## OH-terminated amorphous SiO2 (4.1 OH nm⁻²), band of the O-H stretch of hydrogen-bonded OH bonded to Si (the lower in wavenumber of 2 such; one mode per cell) at the reacting site before the step O-H* + O-SiH3* → (O)2SiH2* + H2 (earlier: SiH3(NiPr2) binds at O-H and loses NiPr2 as HNiPr2), in-plane cell area of 1.5 nm²
r2SCAN+rVV10 results
remark: such values missed their lab check in r2SCAN+rVV10; one small patch, and a learned potential made the glass
harmonic wavenumber: 3464 cm⁻¹
harmonic freq. (deuterated, H → D): 2525 cm⁻¹

## adsorbate-free CoSi2(111) cut to expose an intact Si-Co-Si sandwich layer, C atom (in C4F5; bonded to F and 2 C) of reacted hexafluorobutadiene (split into C4F5 (on Co and Si) and F (on Si)), coverage 0.91 × 10¹⁴ cm⁻²
r2SCAN ΔSCF on r2SCAN+rVV10 geometries results
remark: its lab check passed, but had no case like this; other products may be lower
binding energy of the C 1s photoemission line (zero at the Fermi level, calibrated using one measured line): 285.11 eV

## NF3 on 1 ML fcc-site H preadsorbed on Ru(0001), molecularly adsorbed at 0.99 per nm²
r2SCAN+rVV10 results
surface distortion energy: 0.00 eV
adsorbate strain energy (distortion/interaction analysis): 0.00 eV
interaction energy of the strained adsorbate and surface in the distortion/interaction analysis: -0.21 eV
adsorption energy contribution from nonlocal vdW correlation: -0.17 eV
change in zero-point energy upon adsorption: 0.01 eV
highest-frequency harmonic mode of the adsorbate: 1040 cm⁻¹

## Pca2_1 Hf0.5Zr0.5O2:(Y,Ti) with 6.25% Y and 3.12% Ti on the cation sublattice and 1.56% charge-compensating V_O on the O sublattice, zero external stress, single Zr15Hf14Y2TiO63 SQS cell, concerted ferroelectric switching via tetragonal geometry
DFT (LDA) results
remark: the same calculation in r2SCAN+rVV10 missed its lab check; real films switch at far lower fields
forward intrinsic coercive field (maximum-slope estimate from the switching path): 8.4 MV/cm
Ec,int from the path's maximum slope, backward direction: 10.1 MV/cm

## amorphous multicomponent oxide with In, Ga and Zn cations in a mole ratio of 2:3:1, O atom (bonded to 1 In and 3 Ga; 2.59 Å from the defect) at an O vacancy holding one H (charge +1; as H on metal; the missing O was bonded to 1 In and 2 Ga; nearest metals Ga at 1.8 Å, In at 2.2 Å, Ga at 2.9 Å, Ga at 3.4 Å and Ga at 3.6 Å)
DFT-r2SCAN results
remark: not checked against measurements; a learned potential made the glass; includes a lasting rearrangement of the glass; without the cell's charged background, about 0.2 eV higher per unit of positive charge; with the core hole its sign may differ
O 1s binding energy shift in the initial-state approximation, relative to the O mean in the pristine film: 0.30 eV
initial-state contribution to the O 1s binding energy shift, referenced to the same atom with no defect present: -0.17 eV

## zinc-blende AlP, point defect C_Al, defect charge +1, carrier-phonon scattering not included
r2SCAN + T-matrix and Boltzmann transport results
remark: this method missed its lab check on dopants that give free carriers; the defect's scattering is probably a little low
lattice heat conductivity for 1 × 10¹⁷ defects per cubic centimetre at room temperature: 106 W/(m K)
phonon heat conductivity for 1 × 10¹⁸ defects per cubic centimetre at room temperature: 105 W/(m K)
lattice thermal conductivity (LTC) with 1 × 10^19 defects/cm^3 at room temperature: 96.1 W/(m K)
lattice thermal conductivity (LTC) with 1 × 10^20 defects/cm^3 at room temperature: 64.2 W/(m K)
phonon heat conductivity for 1 × 10²¹ defects per cubic centimeter at room temperature: 30.1 W/(m K)

## two-atom system of uncharged Fe and Re in free space, lowest state found, head-on (180° c.m. scattering), c.m. energies
scalar-relativistic CCSD(T) results
remark: not checked against measurements; lacks spin-orbit coupling, which matters here
classical turning point at 10 eV: 1.460 Å
classical turning point at 30 eV: 1.271 Å
classical turning point at 100 eV: 1.053 Å

## amorphous InGaZnO4 of low density (5.53 g/cm³), In atom (bonded to 6 O at 2.11 to 2.62 Å), defect-free, quenched sample 7
DFT-r2SCAN results
remark: such values missed their lab check, which had only other elements; a learned potential made the glass
¹¹⁵In quadrupole coupling C_Q (eQV_zz/h): -85 MHz
EFG asymmetry parameter η: 0.64

## bare Cu(111), reaction Hf(NMe2)4 → C8H23HfN4* + H* (by C-H scission; Hf(NMe2)4 = tetrakis(dimethylamido)hafnium) at a full inhibitor layer of butylamine (bound by BuNH2 → C4H10N* + ½ H2; 6.1 per nm²), less one molecule per cell,, 1.48 nm² cell, gas at 10 Pa
transition-state theory on optB88-vdW//r2SCAN+rVV10 results
remark: not checked against measurements; with estimated vibrations
log10 of the first-order rate constant for reaction of the adsorbed species, in s⁻¹, at 250 °C: -15.7

## clean Si(001)-(2×1) surface, band of the symmetric C-H stretch of CH3 bonded to Si (one mode per cell) at the reacting site after the step SiH3CH3(g) → SiH2CH3* + H* (at neighbouring atoms of two dimers in one row (bare Si and bare Ge)), in-plane cell area of 2.4 nm²
DFT-PBEsol results
remark: the product may have lower forms
harmonic wavenumber: 2939 cm⁻¹

## intermetallic TiAl [P4/mmm], point defect F_i, energetically preferred site, F with 1 Al and 4 Ti neighbors
DFT-r2SCAN results
remark: run without spin, though r2SCAN would give the crystal moments
smallest ħω of the three localized F modes in a rigid host lattice: 39 meV
second-lowest of the three local vibrational mode energies of F (host atoms fixed): 39 meV
highest F vibrational frequency ħω in the rigid-lattice approximation: 55 meV

## 4H-SiC [P6_3mc], Vac_C–As_Si center, on the hexagonal C and hexagonal Si sites, net moment 0 μB at charge +1 and 1 μB at charge 0
DFT-HSE06 results
remark: such energies were too low in their lab check
photon energy of vertical emission on electron capture at charge +1, if radiative: 0.51 eV
vertical photoionisation energy for electron release from charge state 0: 1.64 eV
vertical emission energy for radiative capture of a hole by the defect in charge state 0: 1.50 eV
vertical absorption energy for exciting a valence band electron to the defect at charge +1: 2.63 eV

## Pca2_1 HfO2:Al with 6.25% Al on the cation sublattice and 1.56% compensating plus 3.12% uncompensated V_O on the O sublattice, unstressed, disorder represented by a single Hf30Al2O61 quasirandom cell
DFT-HSE06 results
remark: not checked against measurements
average clamped static dielectric constant: 21.0
mean high-frequency relative permittivity: 4.62
low-frequency dielectric constant along [100], the long axis, at constant strain: 18.5
b-axis static k value at fixed strain: 22.5
static dielectric constant parallel to the polarization axis c at constant strain: 22.0

## α-AlF3(01-12) with a single AlF3 ad-unit, reaction Al* + 3 F* + 2 PMe3(g) → AlF3(PMe3)2(g) at the added Al atom (originally bonded to 5 F), surface area of 1.92 nm² per cell
HSE06-D3(BJ)//r2SCAN+rVV10 results
remark: not checked against measurements
overall reaction energy per atom removed: 0.89 eV

## monoclinic HfO2, Vac_O–F_O center, 3-fold Hf-coordinated O site (mean distance 2.08 Å) and 3-fold Hf-coordinated O site (mean distance 2.08 Å), total magnetic moment 0 μB for q = +3 and 1 μB for q = +2
DFT-r2SCAN results
remark: the pair isn't bound at some charges; from an extrapolated curve; such barriers missed their lab check, and real ones can be far lower
classical electron capture barrier at charge +3 from the configuration coordinate diagram: 0.10 eV

## amorphous multicomponent oxide with In, Ga and Zn cations in a mole ratio of 3:2:1, O atom (bonded to 2 In and 1 Zn; 2.62 Å from the defect) at interstitial H (charge -1; as H on metal; nearest metals In at 1.9 Å, In at 1.9 Å, Zn at 2.7 Å, In at 3.2 Å and In at 3.3 Å)
LAK on r2SCAN geometries results
remark: such values missed their lab check; a learned potential made the glass; usually not the lowest form at this charge
¹⁷O NMR quadrupolar coupling parameter C_Q: 2.97 MHz